Relaxed structures from a DFT study of the reaction O-H* + O-Ga(OH)2* → (O)2Ga(OH)* + H2O (condensation; following O-H* + GaMe3 → O-GaMe2* + CH4 and then O-GaMe2* + H2O → O-GaMe(OH)* + CH4 and then O-GaMe(OH)* + H2O → O-Ga(OH)2* + CH4; the grafted Ga is bonded to one O and one OH of the surface) on hydroxylated β-Ga2O3(010), with 5.8 terminal OH and 5.8 bridging OH per nm²

They can include metastable forms and reference structures, such as a clean host or a free molecule. Learned potentials proposed many of the starting structures, and made any amorphous part.

A slab (Ga49H33O90), relaxed in r2SCAN+rVV10 with the first 64 atoms held:
172
Lattice="11.595 0 0 -2.9132 11.8541 0 0 0 27.5" pbc="T T F"
H 0.086 2.013 6
H 5.876 2.017 6.003
H 3.481 5.823 6.08
H 9.279 5.826 6.08
H 0.776 6.104 6.14
H 6.575 6.106 6.142
H 3.143 9.469 6.338
H 8.938 9.467 6.337
O 2.661 6.245 6.366
O 8.458 6.245 6.366
O -0.102 5.953 6.536
O 5.697 5.956 6.538
O 2.764 10.25 6.752
O 8.56 10.249 6.75
O -0.211 1.915 6.909
O 5.583 1.913 6.912
H -0.789 7.461 7.334
H 5.008 7.463 7.335
H 4.661 0.448 7.402
H 10.461 0.448 7.402
H -1.98 11.414 7.382
H 3.818 11.414 7.382
H 4.384 3.201 7.571
H 10.173 3.206 7.567
Ga 0.117 4.928 8.009
Ga 5.914 4.929 8.009
Ga 2.827 6.977 7.999
Ga 8.624 6.977 8
O 1.466 0.061 8.066
O 7.262 0.062 8.067
O -1.32 7.886 8.054
O 4.476 7.888 8.054
O 1.3 11.826 8.138
O 7.098 11.827 8.137
O 1.547 3.789 8.156
O 7.344 3.789 8.156
O 4.306 3.982 8.152
O 10.102 3.982 8.155
O 1.374 8.075 8.206
O 7.172 8.075 8.206
Ga 1.709 9.922 8.244
Ga 7.506 9.922 8.244
Ga 1.116 1.959 8.26
Ga 6.912 1.959 8.261
Ga 2.921 4.041 9.534
Ga 8.717 4.042 9.535
Ga 4.236 1.048 9.644
Ga 10.034 1.049 9.644
O 2.686 2.036 9.598
O 8.483 2.036 9.598
O 0.06 5.902 9.586
O 5.857 5.903 9.587
O 2.857 5.961 9.554
O 8.654 5.961 9.554
Ga -0.03 7.827 9.558
Ga 5.768 7.827 9.558
O 0.17 9.834 9.603
O 5.967 9.835 9.604
Ga -1.381 10.825 9.586
Ga 4.416 10.825 9.586
O 2.834 9.941 9.747
O 8.632 9.941 9.747
O 0.026 1.931 9.768
O 5.823 1.93 9.769
O 9.954 3.974 11.045
O -1.288 7.882 11.039
O 7.34 3.848 11.126
O 1.543 3.851 11.135
O 4.147 3.983 11.051
Ga -0.035 4.843 11.078
Ga 5.763 4.841 11.073
Ga 2.908 7 11.078
Ga 8.691 7.015 11.057
O 4.511 7.88 11.055
O 1.336 8.012 11.142
O 7.123 8.014 11.136
O 4.274 0.044 11.189
O 10.07 0.049 11.185
Ga 1.329 1.872 11.214
Ga 7.124 1.871 11.219
Ga 1.555 9.99 11.218
Ga 7.337 9.988 11.203
O -1.397 11.815 11.156
O 4.387 11.815 11.155
O 8.57 2.062 12.647
Ga 8.782 4.043 12.554
Ga 2.981 4.057 12.566
O 0.058 5.897 12.589
O 5.847 5.893 12.577
O 2.827 5.976 12.608
O 8.626 5.957 12.561
Ga -0.109 7.81 12.551
Ga 5.662 7.814 12.608
O 5.881 9.812 12.632
Ga 4.351 1.063 12.731
Ga 10.142 1.067 12.725
O 0.164 1.928 12.741
O 5.961 1.929 12.739
O 2.77 2.059 12.66
O 0.097 9.791 12.662
O 8.496 9.946 12.726
Ga -1.48 10.798 12.701
Ga 4.313 10.818 12.713
O 2.707 9.932 12.761
O 4.277 3.996 14.014
O 10.084 4.006 14.007
O -1.395 7.834 14.005
Ga 0.072 4.894 14.123
Ga 5.862 4.896 14.103
Ga 8.591 6.977 14.083
O 4.443 7.827 14.099
O 7.038 7.947 14.131
Ga 1.41 1.893 14.222
O 1.63 3.919 14.162
O 7.416 3.897 14.152
Ga 2.853 6.97 14.164
O 1.268 7.941 14.194
Ga 7.201 9.976 14.197
O 4.256 0.032 14.256
O 10.076 0.053 14.26
Ga 7.208 1.905 14.253
Ga 1.447 9.958 14.251
O -1.431 11.809 14.254
O 4.346 11.848 14.251
Ga 3.176 4.001 15.518
Ga 8.963 4.023 15.5
Ga -0.284 7.836 15.489
O 5.82 9.747 15.532
O 2.75 2.158 15.635
O 8.607 2.177 15.607
O 8.641 5.923 15.597
O 0.031 9.675 15.63
O 8.579 9.787 15.586
O 0.073 2.014 15.691
O 5.822 1.954 15.664
O 2.827 5.885 15.695
O 5.88 5.891 15.656
O 0.04 5.952 15.673
Ga 5.633 7.854 15.671
Ga 4.196 1.04 15.81
Ga 10.035 1.043 15.823
O 2.724 9.939 15.783
Ga -1.443 10.775 15.789
Ga 4.393 10.831 15.804
H 5.756 2.735 16.245
H 5.388 5.389 16.351
H -0.489 5.464 16.359
H 3.391 6.412 16.357
H 8.096 9.559 16.4
H 0.621 1.782 16.459
H 2.184 10.38 16.485
O 4.485 4.005 16.885
O 9.989 4.33 17.044
O 4.32 7.563 16.998
O -1.405 7.713 17.101
O 7.16 7.953 17.104
H 3.752 8.327 17.139
Ga 8.55 6.703 17.25
O 4.34 0 17.28
O 10.278 0.257 17.42
O -1.453 11.617 17.382
O 4.607 11.586 17.423
H 10.33 3.537 17.468
H 6.75 0.24 17.699
H -1.268 8.411 17.75
H -2.375 11.717 17.687
H 0.555 11.737 17.69
H 9.402 0.006 17.762
H 4.189 4.043 17.798
H 6.651 7.965 17.926
O 8.252 5.953 18.831
H 8.808 5.173 18.917

A slab (Ga49H33O90), relaxed in r2SCAN+rVV10 with the first 64 atoms held:
172
Lattice="11.595 0 0 -2.9132 11.8541 0 0 0 27.5" pbc="T T F"
H 0.086 2.013 6
H 5.876 2.017 6.003
H 3.481 5.823 6.08
H 9.279 5.826 6.08
H 0.776 6.104 6.14
H 6.575 6.106 6.142
H 3.143 9.469 6.338
H 8.938 9.467 6.337
O 2.661 6.245 6.366
O 8.458 6.245 6.366
O -0.102 5.953 6.536
O 5.697 5.956 6.538
O 2.764 10.25 6.752
O 8.56 10.249 6.75
O -0.211 1.915 6.909
O 5.583 1.913 6.912
H -0.789 7.461 7.334
H 5.008 7.463 7.335
H 4.661 0.448 7.402
H 10.461 0.448 7.402
H -1.98 11.414 7.382
H 3.818 11.414 7.382
H 4.384 3.201 7.571
H 10.173 3.206 7.567
Ga 0.117 4.928 8.009
Ga 5.914 4.929 8.009
Ga 2.827 6.977 7.999
Ga 8.624 6.977 8
O 1.466 0.061 8.066
O 7.262 0.062 8.067
O -1.32 7.886 8.054
O 4.476 7.888 8.054
O 1.3 11.826 8.138
O 7.098 11.827 8.137
O 1.547 3.789 8.156
O 7.344 3.789 8.156
O 4.306 3.982 8.152
O 10.102 3.982 8.155
O 1.374 8.075 8.206
O 7.172 8.075 8.206
Ga 1.709 9.922 8.244
Ga 7.506 9.922 8.244
Ga 1.116 1.959 8.26
Ga 6.912 1.959 8.261
Ga 2.921 4.041 9.534
Ga 8.717 4.042 9.535
Ga 4.236 1.048 9.644
Ga 10.034 1.049 9.644
O 2.686 2.036 9.598
O 8.483 2.036 9.598
O 0.06 5.902 9.586
O 5.857 5.903 9.587
O 2.857 5.961 9.554
O 8.654 5.961 9.554
Ga -0.03 7.827 9.558
Ga 5.768 7.827 9.558
O 0.17 9.834 9.603
O 5.967 9.835 9.604
Ga -1.381 10.825 9.586
Ga 4.416 10.825 9.586
O 2.834 9.941 9.747
O 8.632 9.941 9.747
O 0.026 1.931 9.768
O 5.823 1.93 9.769
O 9.952 3.97 11.042
O -1.293 7.889 11.035
O 7.338 3.846 11.124
O 1.541 3.851 11.137
O 4.148 3.983 11.05
Ga -0.038 4.839 11.071
Ga 5.763 4.841 11.073
Ga 2.904 6.999 11.079
Ga 8.69 7.017 11.056
O 4.51 7.875 11.057
O 1.334 8.015 11.139
O 7.123 8.015 11.14
O 4.274 0.046 11.19
O 10.071 0.047 11.186
Ga 1.328 1.871 11.221
Ga 7.124 1.868 11.219
Ga 1.555 9.993 11.214
Ga 7.34 9.989 11.208
O -1.397 11.815 11.158
O 4.389 11.812 11.157
Ga 8.777 4.038 12.55
Ga -0.117 7.822 12.547
O 8.57 2.059 12.649
Ga 2.982 4.05 12.565
O 0.054 5.911 12.57
O 5.851 5.892 12.579
O 2.82 5.969 12.606
O 8.622 5.954 12.555
Ga 5.662 7.812 12.609
O 5.883 9.802 12.639
Ga 4.346 1.068 12.731
Ga 10.145 1.064 12.731
O 0.169 1.919 12.742
O 5.959 1.928 12.737
O 2.768 2.065 12.664
O 0.092 9.798 12.658
O 8.5 9.945 12.738
Ga -1.483 10.811 12.71
Ga 4.318 10.814 12.715
O 2.71 9.929 12.754
O 4.274 4 14.013
O 10.089 4.024 13.988
O -1.413 7.841 14.006
O 7.425 3.898 14.146
Ga 0.074 4.92 14.102
Ga 5.867 4.885 14.1
Ga 8.592 6.947 14.087
O 4.442 7.817 14.1
O 1.614 3.92 14.183
Ga 2.847 6.966 14.159
O 1.263 7.937 14.174
O 7.049 7.936 14.155
Ga 1.448 9.956 14.238
Ga 7.211 9.966 14.21
O 4.256 0.029 14.251
O 10.058 0.042 14.254
Ga 1.389 1.901 14.259
Ga 7.202 1.902 14.252
O -1.436 11.826 14.267
O 4.338 11.84 14.255
Ga 3.178 3.997 15.519
Ga 9.002 4 15.497
Ga -0.286 7.84 15.481
O 5.814 9.729 15.537
O 0.004 1.969 15.645
O 5.806 1.967 15.646
O 2.753 2.16 15.637
O 8.575 2.17 15.624
O 8.658 5.9 15.617
O 0.029 9.673 15.599
O 2.825 5.883 15.692
O 5.873 5.877 15.658
O 0.044 5.975 15.657
Ga 5.625 7.843 15.67
O 8.539 9.852 15.669
Ga 4.192 1.035 15.808
Ga 9.992 1.017 15.834
O 2.718 9.912 15.771
Ga -1.431 10.785 15.792
Ga 4.382 10.812 15.802
H 5.764 2.731 16.247
H -0.017 2.721 16.262
H -0.457 5.424 16.329
H 5.366 5.384 16.349
H 3.384 6.402 16.359
H 8 10.128 16.439
H 2.182 10.367 16.469
O 4.466 4.018 16.911
O 10.305 4.09 16.868
O 4.321 7.558 17.015
O -1.412 7.765 17.107
H 3.742 8.319 17.134
Ga 8.565 6.768 17.227
O 7.087 7.868 17.194
O 10.238 0.007 17.306
O 1.459 11.846 17.273
O 4.554 11.56 17.429
O -1.312 11.363 17.494
H -1.404 8.599 17.595
H 6.654 0.137 17.717
H 9.914 4.287 17.733
H 0.58 11.68 17.658
H 6.452 11.702 17.705
H 4.119 3.977 17.806
H -2.143 11.776 17.771
H 6.512 7.82 17.967
O 8.702 5.627 18.612
H 7.902 5.509 19.128

A slab (Ga49H33O90), relaxed in r2SCAN+rVV10 with the first 64 atoms held:
172
Lattice="11.595 0 0 -2.9132 11.8541 0 0 0 27.5" pbc="T T F"
H 0.086 2.013 6
H 5.876 2.017 6.003
H 3.481 5.823 6.08
H 9.279 5.826 6.08
H 0.776 6.104 6.14
H 6.575 6.106 6.142
H 3.143 9.469 6.338
H 8.938 9.467 6.337
O 2.661 6.245 6.366
O 8.458 6.245 6.366
O -0.102 5.953 6.536
O 5.697 5.956 6.538
O 2.764 10.25 6.752
O 8.56 10.249 6.75
O -0.211 1.915 6.909
O 5.583 1.913 6.912
H -0.789 7.461 7.334
H 5.008 7.463 7.335
H 4.661 0.448 7.402
H 10.461 0.448 7.402
H -1.98 11.414 7.382
H 3.818 11.414 7.382
H 4.384 3.201 7.571
H 10.173 3.206 7.567
Ga 0.117 4.928 8.009
Ga 5.914 4.929 8.009
Ga 2.827 6.977 7.999
Ga 8.624 6.977 8
O 1.466 0.061 8.066
O 7.262 0.062 8.067
O -1.32 7.886 8.054
O 4.476 7.888 8.054
O 1.3 11.826 8.138
O 7.098 11.827 8.137
O 1.547 3.789 8.156
O 7.344 3.789 8.156
O 4.306 3.982 8.152
O 10.102 3.982 8.155
O 1.374 8.075 8.206
O 7.172 8.075 8.206
Ga 1.709 9.922 8.244
Ga 7.506 9.922 8.244
Ga 1.116 1.959 8.26
Ga 6.912 1.959 8.261
Ga 2.921 4.041 9.534
Ga 8.717 4.042 9.535
Ga 4.236 1.048 9.644
Ga 10.034 1.049 9.644
O 2.686 2.036 9.598
O 8.483 2.036 9.598
O 0.06 5.902 9.586
O 5.857 5.903 9.587
O 2.857 5.961 9.554
O 8.654 5.961 9.554
Ga -0.03 7.827 9.558
Ga 5.768 7.827 9.558
O 0.17 9.834 9.603
O 5.967 9.835 9.604
Ga -1.381 10.825 9.586
Ga 4.416 10.825 9.586
O 2.834 9.941 9.747
O 8.632 9.941 9.747
O 0.026 1.931 9.768
O 5.823 1.93 9.769
O 9.952 3.971 11.042
O -1.293 7.888 11.035
O 7.338 3.846 11.124
O 1.541 3.852 11.138
O 4.148 3.984 11.05
Ga -0.038 4.839 11.072
Ga 5.764 4.841 11.072
Ga 2.904 6.999 11.079
Ga 8.69 7.017 11.057
O 4.51 7.875 11.057
O 1.334 8.015 11.139
O 7.123 8.015 11.14
O 4.274 0.047 11.19
O 10.071 0.047 11.186
Ga 1.328 1.871 11.22
Ga 7.124 1.868 11.219
Ga 1.555 9.993 11.214
Ga 7.34 9.988 11.208
O -1.397 11.816 11.157
O 4.389 11.812 11.157
Ga 8.778 4.037 12.55
Ga -0.117 7.822 12.548
O 8.571 2.058 12.649
Ga 2.981 4.051 12.565
O 0.054 5.912 12.571
O 5.851 5.892 12.579
O 2.821 5.97 12.607
O 8.623 5.952 12.556
Ga 5.662 7.811 12.608
O 5.884 9.8 12.639
Ga 4.345 1.069 12.73
Ga 10.145 1.064 12.73
O 0.168 1.921 12.741
O 5.959 1.929 12.738
O 2.767 2.066 12.664
O 0.092 9.798 12.658
O 8.501 9.944 12.737
Ga -1.482 10.812 12.708
Ga 4.319 10.813 12.714
O 2.711 9.928 12.753
O 4.273 4 14.013
O 10.089 4.025 13.988
O -1.413 7.839 14.008
O 7.425 3.896 14.148
Ga 0.073 4.924 14.105
Ga 5.867 4.885 14.1
Ga 8.594 6.942 14.09
O 4.444 7.816 14.101
O 4.256 0.03 14.25
O 1.613 3.922 14.184
Ga 2.848 6.966 14.161
O 1.264 7.937 14.175
O 7.053 7.935 14.157
Ga 1.45 9.958 14.237
Ga 7.213 9.964 14.209
O 10.059 0.04 14.252
Ga 1.388 1.904 14.258
Ga 7.201 1.9 14.252
O -1.436 11.828 14.265
O 4.338 11.839 14.254
Ga 3.178 3.998 15.52
Ga 9.002 3.993 15.497
Ga -0.284 7.844 15.481
O 5.815 9.728 15.537
O 0.005 1.966 15.646
O 2.753 2.16 15.636
O 8.576 2.165 15.622
O 8.66 5.894 15.623
O 0.029 9.677 15.594
O 5.809 1.964 15.651
O 2.825 5.884 15.694
O 5.877 5.879 15.655
O 0.041 5.978 15.661
Ga 5.63 7.843 15.67
O 8.537 9.853 15.673
Ga 4.192 1.036 15.807
Ga 9.993 1.013 15.832
O 2.718 9.913 15.772
Ga -1.432 10.788 15.787
Ga 4.383 10.81 15.8
H 5.763 2.731 16.249
H -0.025 2.722 16.257
H -0.461 5.42 16.329
H 5.381 5.38 16.349
H 3.388 6.403 16.359
H 7.998 10.149 16.437
H 2.182 10.37 16.469
O 4.473 4.015 16.901
O 10.312 4.081 16.861
O 4.328 7.548 17.017
O -1.415 7.795 17.109
Ga 8.569 6.776 17.22
O 7.085 7.869 17.214
H 3.76 8.312 17.159
O 10.244 0 17.302
O 1.452 11.844 17.27
O 4.563 11.557 17.428
H -1.442 8.659 17.544
O -1.319 11.341 17.499
H 6.678 0.165 17.708
H 9.924 4.301 17.723
H 0.572 11.676 17.653
H 6.457 11.691 17.699
H 4.148 3.998 17.804
H -2.149 11.757 17.774
H 6.483 7.702 17.951
O 8.644 5.558 18.546
H 8.592 5.898 19.441

A slab (Ga49H33O90), relaxed in r2SCAN+rVV10 with the first 64 atoms held:
172
Lattice="11.595 0 0 -2.9132 11.8541 0 0 0 27.5" pbc="T T F"
H 0.086 2.013 6
H 5.876 2.017 6.003
H 3.481 5.823 6.08
H 9.279 5.826 6.08
H 0.776 6.104 6.14
H 6.575 6.106 6.142
H 3.143 9.469 6.338
H 8.938 9.467 6.337
O 2.661 6.245 6.366
O 8.458 6.245 6.366
O -0.102 5.953 6.536
O 5.697 5.956 6.538
O 2.764 10.25 6.752
O 8.56 10.249 6.75
O -0.211 1.915 6.909
O 5.583 1.913 6.912
H -0.789 7.461 7.334
H 5.008 7.463 7.335
H 4.661 0.448 7.402
H 10.461 0.448 7.402
H -1.98 11.414 7.382
H 3.818 11.414 7.382
H 4.384 3.201 7.571
H 10.173 3.206 7.567
Ga 0.117 4.928 8.009
Ga 5.914 4.929 8.009
Ga 2.827 6.977 7.999
Ga 8.624 6.977 8
O 1.466 0.061 8.066
O 7.262 0.062 8.067
O -1.32 7.886 8.054
O 4.476 7.888 8.054
O 1.3 11.826 8.138
O 7.098 11.827 8.137
O 1.547 3.789 8.156
O 7.344 3.789 8.156
O 4.306 3.982 8.152
O 10.102 3.982 8.155
O 1.374 8.075 8.206
O 7.172 8.075 8.206
Ga 1.709 9.922 8.244
Ga 7.506 9.922 8.244
Ga 1.116 1.959 8.26
Ga 6.912 1.959 8.261
Ga 2.921 4.041 9.534
Ga 8.717 4.042 9.535
Ga 4.236 1.048 9.644
Ga 10.034 1.049 9.644
O 2.686 2.036 9.598
O 8.483 2.036 9.598
O 0.06 5.902 9.586
O 5.857 5.903 9.587
O 2.857 5.961 9.554
O 8.654 5.961 9.554
Ga -0.03 7.827 9.558
Ga 5.768 7.827 9.558
O 0.17 9.834 9.603
O 5.967 9.835 9.604
Ga -1.381 10.825 9.586
Ga 4.416 10.825 9.586
O 2.834 9.941 9.747
O 8.632 9.941 9.747
O 0.026 1.931 9.768
O 5.823 1.93 9.769
O 9.954 3.974 11.046
O -1.288 7.882 11.039
O 7.34 3.848 11.126
O 1.543 3.851 11.135
O 4.147 3.983 11.051
Ga -0.035 4.844 11.078
Ga 5.763 4.841 11.073
Ga 2.908 7 11.078
Ga 8.691 7.015 11.058
O 4.511 7.88 11.056
O 1.336 8.012 11.142
O 7.123 8.014 11.135
O 4.274 0.045 11.189
O 10.07 0.049 11.185
Ga 1.329 1.871 11.214
Ga 7.124 1.871 11.219
Ga 1.555 9.99 11.218
Ga 7.336 9.988 11.202
O -1.397 11.815 11.156
O 4.387 11.815 11.155
O 8.571 2.062 12.647
Ga 8.782 4.043 12.555
Ga 2.981 4.057 12.566
O 0.059 5.898 12.589
O 5.847 5.893 12.578
O 2.827 5.976 12.607
O 8.626 5.958 12.562
Ga -0.11 7.811 12.552
Ga 5.662 7.813 12.608
O 5.881 9.812 12.632
Ga 4.351 1.064 12.731
Ga 10.142 1.067 12.725
O 0.164 1.928 12.74
O 5.961 1.929 12.739
O 2.77 2.059 12.66
O 0.097 9.791 12.662
O 8.496 9.945 12.726
Ga -1.481 10.798 12.701
Ga 4.314 10.818 12.713
O 2.708 9.933 12.76
O 4.277 3.996 14.013
O 10.085 4.008 14.007
O -1.395 7.835 14.006
Ga 0.072 4.895 14.123
Ga 5.862 4.894 14.103
Ga 8.592 6.976 14.085
O 4.443 7.827 14.098
O 7.038 7.946 14.132
Ga 1.409 1.893 14.222
O 1.63 3.919 14.162
O 7.417 3.898 14.152
Ga 2.853 6.97 14.163
O 1.268 7.941 14.193
Ga 7.202 9.976 14.196
O 4.257 0.032 14.256
O 10.076 0.053 14.259
Ga 7.209 1.904 14.252
Ga 1.447 9.959 14.251
O -1.43 11.809 14.253
O 4.346 11.847 14.251
Ga 3.176 4.001 15.518
Ga 8.964 4.023 15.5
Ga -0.283 7.837 15.489
O 5.821 9.747 15.532
O 2.75 2.158 15.634
O 8.608 2.176 15.606
O 8.641 5.924 15.601
O 0.032 9.676 15.629
O 8.58 9.787 15.586
O 0.073 2.012 15.693
O 5.822 1.955 15.662
O 2.827 5.885 15.694
O 5.878 5.89 15.657
O 0.041 5.954 15.673
Ga 5.633 7.853 15.67
Ga 4.196 1.04 15.81
Ga 10.034 1.042 15.823
O 2.725 9.937 15.783
Ga -1.442 10.776 15.789
Ga 4.393 10.831 15.805
H 5.76 2.732 16.247
H 5.385 5.389 16.351
H -0.488 5.465 16.359
H 3.391 6.413 16.356
H 8.096 9.562 16.4
H 0.623 1.774 16.458
H 2.185 10.379 16.484
O 4.481 4.003 16.888
O 9.993 4.328 17.042
O 4.318 7.564 16.996
O -1.402 7.717 17.099
O 7.159 7.951 17.104
H 3.748 8.328 17.131
O 4.342 0 17.28
Ga 8.553 6.707 17.253
O 10.276 0.252 17.418
O -1.454 11.623 17.38
O 4.605 11.586 17.423
H 10.339 3.534 17.46
H 6.744 0.233 17.702
H -2.374 11.717 17.687
H 0.558 11.737 17.691
H 9.4 0.005 17.762
H 4.179 4.043 17.799
H -1.262 8.411 17.753
H 6.652 7.974 17.927
O 8.282 5.963 18.841
H 8.85 5.19 18.921

A slab (Ga49H31O89), relaxed in r2SCAN+rVV10 with the first 64 atoms held:
169
Lattice="11.595 0 0 -2.9132 11.8541 0 0 0 27.5" pbc="T T F"
H 0.086 2.013 6
H 5.876 2.017 6.003
H 3.481 5.823 6.08
H 9.279 5.826 6.08
H 0.776 6.104 6.14
H 6.575 6.106 6.142
H 3.143 9.469 6.338
H 8.938 9.467 6.337
O 2.661 6.245 6.366
O 8.458 6.245 6.366
O -0.102 5.953 6.536
O 5.697 5.956 6.538
O 2.764 10.25 6.752
O 8.56 10.249 6.75
O -0.211 1.915 6.909
O 5.583 1.913 6.912
H -0.789 7.461 7.334
H 5.008 7.463 7.335
H 4.661 0.448 7.402
H 10.461 0.448 7.402
H -1.98 11.414 7.382
H 3.818 11.414 7.382
H 4.384 3.201 7.571
H 10.173 3.206 7.567
Ga 0.117 4.928 8.009
Ga 5.914 4.929 8.009
Ga 2.827 6.977 7.999
Ga 8.624 6.977 8
O 1.466 0.061 8.066
O 7.262 0.062 8.067
O -1.32 7.886 8.054
O 4.476 7.888 8.054
O 1.3 11.826 8.138
O 7.098 11.827 8.137
O 1.547 3.789 8.156
O 7.344 3.789 8.156
O 4.306 3.982 8.152
O 10.102 3.982 8.155
O 1.374 8.075 8.206
O 7.172 8.075 8.206
Ga 1.709 9.922 8.244
Ga 7.506 9.922 8.244
Ga 1.116 1.959 8.26
Ga 6.912 1.959 8.261
Ga 2.921 4.041 9.534
Ga 8.717 4.042 9.535
Ga 4.236 1.048 9.644
Ga 10.034 1.049 9.644
O 2.686 2.036 9.598
O 8.483 2.036 9.598
O 0.06 5.902 9.586
O 5.857 5.903 9.587
O 2.857 5.961 9.554
O 8.654 5.961 9.554
Ga -0.03 7.827 9.558
Ga 5.768 7.827 9.558
O 0.17 9.834 9.603
O 5.967 9.835 9.604
Ga -1.381 10.825 9.586
Ga 4.416 10.825 9.586
O 2.834 9.941 9.747
O 8.632 9.941 9.747
O 0.026 1.931 9.768
O 5.823 1.93 9.769
O 9.959 3.995 11.049
O -1.297 7.864 11.039
O 4.511 7.887 11.041
O 7.347 3.85 11.128
O 1.535 3.863 11.135
O 4.145 3.98 11.052
Ga 5.763 4.829 11.063
Ga -0.032 4.876 11.116
Ga 2.903 7.015 11.062
Ga 8.693 6.979 11.097
O 1.325 8.008 11.133
O 7.133 8.005 11.143
O -1.403 11.823 11.149
O 10.073 0.04 11.182
O 4.267 0.052 11.187
Ga 1.318 1.88 11.214
Ga 7.135 1.871 11.212
Ga 1.542 9.992 11.204
Ga 7.353 9.984 11.211
O 4.401 11.812 11.154
O 8.576 2.054 12.644
Ga 8.808 4.036 12.561
Ga 2.956 4.071 12.558
O 5.847 5.894 12.564
O 8.619 5.949 12.627
O 2.815 5.981 12.584
Ga -0.136 7.814 12.556
Ga 5.69 7.807 12.563
O 0.098 9.8 12.628
Ga 10.145 1.046 12.728
Ga 4.336 1.092 12.713
O 0.153 1.932 12.735
O 5.962 1.926 12.722
O 2.756 2.085 12.656
O 0.034 5.901 12.654
O 5.904 9.785 12.65
O 2.716 9.935 12.724
O 8.511 9.943 12.742
Ga -1.47 10.81 12.696
Ga 4.334 10.793 12.694
O 4.254 4.021 14.002
O 10.085 3.98 14.041
O 4.409 7.842 14.02
O -1.428 7.889 14.014
O 7.389 3.869 14.144
Ga 5.852 4.883 14.079
Ga 2.815 6.973 14.128
O 1.271 7.978 14.143
O 4.283 0.066 14.234
Ga 1.393 1.923 14.221
Ga 7.184 1.855 14.23
O 1.596 3.957 14.2
Ga 8.631 6.901 14.221
O 7.079 7.927 14.19
Ga 7.263 9.938 14.232
Ga 1.474 10.005 14.204
O -1.418 11.841 14.225
O 4.359 11.8 14.244
O 10.081 0.018 14.253
Ga 0.029 4.961 14.266
Ga -0.222 7.92 15.449
Ga 8.871 3.946 15.462
Ga 3.154 4.016 15.512
Ga 5.531 7.837 15.529
O 0.078 9.77 15.543
O 5.811 1.971 15.636
O 8.561 2.096 15.584
O 2.758 2.17 15.616
O 5.91 5.929 15.606
O 5.867 9.69 15.586
O 0.075 1.972 15.682
O 8.714 5.839 15.734
O 2.818 5.922 15.676
O 2.755 9.904 15.724
Ga 4.196 1.048 15.806
Ga 10.04 1.044 15.804
O -0.054 6.041 15.78
O 8.567 9.894 15.783
Ga -1.385 10.844 15.781
Ga 4.416 10.792 15.8
H 5.751 2.759 16.207
H 5.438 5.451 16.33
H 3.357 6.419 16.358
H 2.218 10.309 16.445
H 0.619 1.763 16.462
H 8.015 10.367 16.458
H 9.446 8.421 16.846
O 4.484 4.049 16.855
O 9.975 3.986 17.014
O 4.466 7.517 17.014
O -1.341 7.909 17.008
Ga 10.103 5.95 17.083
O 4.412 0.01 17.267
O -1.348 11.811 17.311
O 7.337 11.852 17.271
O 4.587 11.52 17.434
H 4.125 8.299 17.456
H 6.694 0.113 17.718
H 0.639 11.728 17.696
H 6.456 11.692 17.658
H 4.192 4.055 17.77
H -2.202 11.753 17.763
H 9.652 3.679 17.868
O 10.023 5.828 18.878
H -1.518 6.693 19.29
